DFT results

an extra Ni atom in amorphous Al2SiO5, mean over cells' lowest sites by DD-PBE0 on r2SCAN geometries (remark: not checked against measurements; a learned potential made the glass) -> trap level E$_t$ − E$_v$ (2+/+) 4.49 eV, trap level E$_t$ − E$_v$ (+/−) 5.77 eV
α-quartz SiO$_2$, $\mathrm{As_{Si}}$–$\mathrm{Al_{Si}}$, charge-state-specific ground-state geometry by DD-r2SCAN (remark: the pair may not be bound; not checked against measurements) -> trap level E$_t$ − E$_v$ (0/2−) 7.41 eV, pressure coefficient of the (0/-2) transition level relative to the valence band maximum 69 meV/GPa, rate of change with pressure of E$_C$ − E$_T$ for the (0/-2) level 60 meV/GPa
bixbyite Dy$_2$O$_3$, $\mathrm{Co_{i}}$ defect by HSE06 (remark: a lower state may be missing; less sure for a partly filled d or f shell; the host's gap may be too narrow; this method missed its lab check) -> trap level E$_t$ − E$_v$ (3+/2+) 0.55 eV, trap depth E$_c$ − E$_t$ (3+/2+) 4.91 eV, trap level E$_t$ − E$_v$ (2+/+) 2.67 eV, trap depth E$_c$ − E$_t$ (2+/+) 2.79 eV, trap level E$_t$ − E$_v$ (+/−) 5.05 eV, trap depth E$_c$ − E$_t$ (+/−) 0.41 eV
alpha-Al$_2$O$_3$, $\mathrm{Ti_{i}}$ defect by DD-RSH-CAM (remark: a lower state may be missing; less sure for a partly filled d or f shell; the host's gap may be too wide; this method missed its lab check) -> trap level E$_t$ − E$_v$ (2−/4−) 9.20 eV, trap depth E$_c$ − E$_t$ (2−/4−) 0.79 eV
zinc blende GaAs (F$\bar{4}$3m), $\mathrm{Zr_{Ga}}$ defect, total magnetic moment 0 μB for q = +1 and 1 μB for q = 0 by DD-r2SCAN -> trap level E$_t$ − E$_v$ (+/0) 1.04 eV, trap depth E$_c$ − E$_t$ (+/0) 0.31 eV
vacancy of B beside O on N's site in free-standing monolayer h-BN by HSE06 (remark: an unsure charge correction; such values missed their lab check) -> trap level E$_t$ − E$_v$ (−/2−) 6.23 eV, charge-state transition energy E(-1/-2) on the absolute vacuum scale -0.34 eV
4H-SiC (P6$_3$mc), $\mathrm{B_{C}}$–$\mathrm{Al_{Si}}$, charge-state-specific ground-state geometry by r2SCAN (remark: not checked against measurements) -> trap level E$_t$ − E$_v$ (0/−) 0.64 eV, pressure coefficient of the (0/-1) transition level relative to the valence band maximum 1 meV/GPa, rate of change with pressure of E$_C$ − E$_T$ for the (0/-1) level 1 meV/GPa
CuAu-I ordered InGaAs2 (P-4m2), S on As's site next to interstitial H, an ordered alloy, in its lowest form at each charge by HSE06 (remark: the pair may not be bound; not checked against measurements) -> trap level E$_t$ − E$_v$ (2+/0) 0.29 eV, pressure coefficient of the (+2/0) transition level relative to the valence band maximum -33 meV/GPa, rate of change with pressure of E$_C$ − E$_T$ for the (+2/0) level 136 meV/GPa